When WVTi (space group No. 74) is calculated with revPBE, the D(E) averaged from about 0.2 eV below to about 0.2 eV above E_F is 1.371 states/eV per atom.
When ZnCd₅S₃Se₃ (space group No. 156) is calculated with HSE06@PBE, the calculated energy band gap is 1.49 eV.